We ran RPBE on Ti diffusion along the Mo(110)/Ta-terminated WC-type TaN(0001) coincidence interface (surface cell ratio 15:14, misorientation 0.4°, ε1 = 1.4% and ε2 = -0.7% in TaN) (remark: the same calculation in r2SCAN missed its lab check; an idealized interface) and found that its segregation energy, E_seg, with respect to the most stable bulk site in Mo (negative for attraction) is 0.11 eV.
When atomic chlorine on the silicon-terminated (112) face of tetragonal WSi2 precovered with bromine at 6.4 atoms/nm² (supercell area of 1.24 nm²) is calculated with rev-vdW-DF2 (remark: the surface itself rearranges; the layer rearranges into a higher form than its reference, and a lower one may exist; the layer has a lower arrangement that the search missed), the smallest bond length between Cl of the adsorbate and Si of the surface is 2.06 angstrom.
We ran rev-vdW-DF2 on an ordered monolayer of the amine C10H6F17N (R-NH2 → RNH2*, R = 1H,1H,2H,2H-perfluorodecyl) on unfunctionalized NiAl(110) (2.89 molecules per square nanometre, with 1 in the computational cell) (remark: not checked against measurements) and found that its reaction energy per molecule relative to the uncoated surface and gas-phase molecules (negative = favorable) is -1.58 eV, its monolayer formation energy per unit area from the uncoated surface and the gas (negative if favourable) is -4.6 eV/nm² and its work function of the bare surface is 4.92 eV.
When OH⁻ attack on a MoO2(OH)-OMoO2OH cluster representing MoO3 with Mo–O bond rupture in aqueous medium (3 extra explicit H2O, [etchant] = 1 M, hydrolysis pathway) is calculated with r²SCAN-D4/SMD//B3LYP-D4 (remark: this method missed its lab check; the change with temperature is unreliable; the metal has fewer neighbors than in many solids, so may react far more easily than its film; the metal may hold too few waters; ωB97M-V's barriers on metals are below measured ones; forms with a further bridge, which can be much lower, were left out), the log10 k (Eyring, per bond, k in s⁻¹, 80 °C, 1 M etchant) is 9.4.
When SiO2 (space group P41212) (α-cristobalite structure, in tension along [110], other stresses relaxed) is calculated with r2SCAN (remark: past the first instability in r2SCAN), the transverse strain along [001] at 14.7% tensile strain is 3.5 %.
We ran r²SCAN ΔSCF on r²SCAN+rVV10 geometries on a surface Hf atom (bonded to 6 O, and to N of the adsorbate; 1.5 Å below the adsorbate-free surface's top heavy atom) beside reacted Al(NMe2)3 (turned into C6H19AlN3 (with H from the slab, on Hf and O)) on non-crystalline HfO2 carrying 6.7 OH per nm² of surface (adsorption density 0.84 nm⁻²) (remark: its lab check passed, but had no case like this; one small patch, and a learned potential made the glass; other products may be lower; less sure for a transition metal in a compound) and found that its XPS chemical shift of Hf 4f7/2 from the substrate component is 0.58 eV, its initial-state contribution to the Hf 4f7/2 core-level shift relative to the substrate peak is 0.44 eV and its final-state contribution to the Hf 4f7/2 core-level shift relative to the substrate peak is 0.14 eV.
We ran a mean-field microkinetic model on r²SCAN+rVV10//rev-vdW-DF2 (worse than guessing on published processes) on MoF6/SiH2I2 thermal ALD of MoSi2 on Mo/Si-terminated tetragonal MoSi2(110) (doses: 10 Pa for 2 s then 100 Pa for 10 s, with 5 s purges) (remark: this model missed its lab check; some by-products' volatility is assumed; saturation is unsure, as dense layers rebuild the surface; a dose's limit may be the assumed depth at some temperatures) and found that its low-temperature edge of the ALD window for temperatures scanned from 50 to 400 °C is 250 °C and its maximum ALD window temperature in a 50–400 °C scan is 400 °C.
When O at a vacancy of Ru near Ru on Al's site in Ru2Al3 (space group No. 139) (replacing one 2a Al atom) is calculated with r2SCAN, the relaxation volume in a 245-site supercell is 2.1 Å³, the distance from the point-defect atom to the closest aluminum atom is 1.79 angstrom and the QTAIM charge of the O defect atom is -1.93 e.
We ran r2SCAN on V_O defect in the interface region of Al2O3 on GaN(0001) (1.1 Å into the amorphous Al2O3 from interface 1, the Ga face, (0001), of GaN against Al2O3, total charge +2, reaction: H in the O vacancy + H on a nearby anion → the vacancy + H2) (remark: one path at one site in one model; only H's modes are counted; not checked against measurements) and found that its zero-point energy of the transition state minus that of the reactant state, with hydrogen is -0.112 eV, its ΔZPE of the forward barrier for D is -0.079 eV, its ΔE_ZPE,rev (H) is 0.025 eV, its zero-point contribution to the barrier of the back reaction with deuterium is 0.017 eV, its change in reaction energy due to zero-point energy, for hydrogen is -0.137 eV and its zero-point energy contribution to ΔE of reaction, with deuterium is -0.097 eV.
We ran HSE06 on the Ni_Ti defect in anatase titania (space group No. 141) (charge +2, spin 1, about C2 symmetry, nucleus: Ni with 6 O at 1.84 to 1.86 Å, part of the defect, 1.84 Å from the atom with the most spin) (remark: not checked against measurements; a lower, rearranged state exists) and found that its NQCC of ⁶¹Ni is -14.9 MHz and its ηQ is 0.21.
When an O atom (bonded to 4 Zn; 3.48 Å from the defect) at interstitial H (charge +1; as a hydroxyl; nearest metals Zn at 2.3 Å, Zn at 2.4 Å, Zn at 2.6 Å, Zn at 2.7 Å and Zn at 2.8 Å) in indium zinc oxide (amorphous, 1 In per 5 Zn) is calculated with r2SCAN (remark: not checked against measurements; a learned potential made the glass; includes a lasting rearrangement of the glass; without the cell's charged background, about 0.2 eV higher per unit of positive charge; with the core hole its sign may differ), the initial-state contribution to the O 1s binding energy shift from the average over O atoms in the defect-free film is 0.04 eV and the initial-state chemical shift of the O 1s XPS binding energy from the same atom's defect-free value is 0.17 eV.
When an In atom (bonded to 6 O; 3.87 Å from the defect) at interstitial H (charge -1; as H on metal; nearest metals In at 1.9 Å, In at 2.0 Å, In at 2.7 Å, In at 2.9 Å and In at 3.5 Å) in amorphous indium gallium zinc oxide with an atomic ratio of In:Ga:Zn = 4:1:1 is calculated with r2SCAN (remark: not checked against measurements; a learned potential made the glass; usually not the lowest form at this charge; without the cell's charged background, about 0.2 eV higher per unit of positive charge; with the core hole its sign may differ), the initial-state contribution to the In 1s binding energy shift from the average over In atoms in the defect-free film is 0.34 eV and the initial-state chemical shift of the In 1s XPS binding energy from the same atom's defect-free value is -0.13 eV.